Simulation summary

a-Si3N4 with 4.3 NH2/nm² and 4.3 NH/nm², reaction N-H* + MoO2Cl2 → N-MoO2Cl* + HCl at a full inhibitor layer of dichlorodimethylsilane (bound by SiMe2Cl2 + H* → SiC2H6Cl* + HCl; 2.6 per nm²), 1.16 nm² cell; HSE06-D3(BJ)//r2SCAN+rVV10 (remark: not checked against measurements; its edge-sharing tetrahedra may be unusually reactive; one patch of a glass that a learned potential made; the slab has a lower form); transition-state energy referenced to the reactants at infinite separation: 0.32 eV; reaction barrier from the adsorbed state: 1.30 eV; ΔE_rxn (separated reactants → adsorbed products): -0.10 eV; reaction energy from the separated reactants to the separated products: 0.12 eV
OH-terminated amorphous SiO2 (4.1 OH nm⁻²), reaction O-H* + MoOCl4 → O-MoOCl3* + HCl at a full inhibitor layer of (dimethylamino)trimethylsilane (bound by SiMe3(NMe2) + H* → SiC3H9* + C2H7N; 2.8 per nm²), less one molecule per cell,, 1.45 nm² cell; HSE06-D3(BJ)//r2SCAN+rVV10 (remark: not checked against measurements; one patch of a glass that a learned potential made; the slab has a lower form); transition-state energy referenced to the reactants at infinite separation: 0.30 eV; reaction barrier from the adsorbed state: 1.05 eV; increase in TS energy caused by the inhibitor, relative to the uninhibited surface, each at its best site: 0.71 eV; ΔE_rxn (separated reactants → adsorbed products): -0.19 eV; reaction energy from the separated reactants to the separated products: 0.07 eV
OH-terminated amorphous Al2O3 (7.2 OH nm⁻²), reaction O-H* + AlMe2(OiPr) → O-AlMe(OiPr)* + CH4 (AlMe2(OiPr) = isopropoxodimethylaluminium) at a full inhibitor layer of (dimethylamino)trimethylsilane (bound by SiMe3(NMe2) + H* → SiC3H9* + C2H7N; 2.7 per nm²), less one molecule per cell,, 1.11 nm² cell; r2SCAN+rVV10 (remark: not checked against measurements; one patch of a glass that a learned potential made; the slab has a lower form); transition-state energy referenced to the reactants at infinite separation: -1.71 eV; reaction barrier from the adsorbed state: 0.69 eV; increase in TS energy caused by the inhibitor, relative to the uninhibited surface, each at its best site: 0.19 eV; ΔE_rxn (separated reactants → adsorbed products): -2.69 eV; reaction energy from the separated reactants to the separated products: -3.62 eV
clean (110) facet of W, reaction HfCp(NMe2)3 → C11H22HfN3* + H* (by C-H scission; HfCp(NMe2)3 = (cyclopentadienyl)tris(dimethylamido)hafnium) at a full inhibitor layer of 1-hexyne (bound by BuCCH → C6H9* + ½ H2; 5.4 per nm²), less one molecule per cell,, 1.48 nm² cell; rev-vdW-DF2//r2SCAN+rVV10 (remark: not checked against measurements; an unconfirmed saddle); transition-state energy referenced to the reactants at infinite separation: 2.18 eV; reaction barrier from the adsorbed state: 2.69 eV; increase in TS energy caused by the inhibitor, relative to the uninhibited surface, each at its best site: 4.85 eV